First-principles data

1. Sc12TiAl3 (P4/mmm): GGA-PBEsol density of electronic states g(E) within roughly 0.4 eV on either side of the Fermi level 1.299 states/eV per atom
2. cubic AgPdZn2 (Fm-3m): GGA-PBEsol density of electronic states g(E) within roughly 0.4 eV on either side of the Fermi level 0.311 states/eV per atom
3. tetragonal ordered Ge0.5Si0.5O2 (I4_1md): HSE06@PBE calculated band gap 4.99 eV
4. monoclinic ordered AlP0.6As0.4 (C2), neutral P vacancy (site 2 of 2), 30-atom cell, μi = μi(pure element): SevenNet-0 (machine-learned potential) ΔEf 3.68 eV
5. (110) orthorhombic Ag2GeHgS2Se2 surface (Fmm2), 8.6-Å-thick slab: HSE VBM depth below vacuum 6.31 eV
6. tetragonal zirconium dioxide (P4_2/nmc), Ag on the Zr site, 12.5% Ag-doped: evGW0@r2SCAN calculated widest gap in the density of states around EF 2.962 eV, calculated energy gap between occupied and unoccupied states 1.418 eV [observed: undoped ZrO2 (tetragonal, P42/nmc): band gap 5.8 eV]
7. orthorhombic AlGa6P7 (Imm2), Si on the P site (site 4 of 4), 1 of 14 replaced: HSE calculated widest gap in the density of states around EF 1.506 eV, calculated energy gap between occupied and unoccupied states 0.000 eV
8. La2Ir3PdAl4 (P-4m2), neutral Al interstitial, 40-atom cell: OFR2 density of electronic states g(E) within roughly 0.4 eV on either side of the Fermi level 0.614 states/eV per atom